[r2SCAN ΔSCF on r2SCAN+rVV10 geometries] pristine platinum (111) substrate, surface Pt atom (bonded to 9 Pt, and to 2 C of the adsorbate; 0.1 Å above the adsorbate-free surface's top heavy atom; one of 2 alike) beside intact adsorbed pyridine, adsorbed at a surface density of 0.94 × 10¹⁴ per cm² (remark: its lab check passed, but had no case like this): Pt 4f7/2 BE (vs. E_F, one-point calibration to experiment) = 71.62 eV, E_B(Pt 4f7/2) − E_B(substrate Pt 4f7/2) = 0.55 eV, initial-state component of the Pt 4f7/2 binding energy shift with respect to the substrate line = 0.22 eV, core-hole screening contribution to the Pt 4f7/2 BE shift relative to the substrate signal = 0.33 eV